First-principles data

At the HSE level, ScRuNiAl (F-43m) shows a density of states within about 0.2 eV of the Fermi energy of 0.135 states/eV per atom. At the r²SCANh level, Sr2CdP2 (P3m1) shows a theoretical smallest direct gap of 1.055 eV.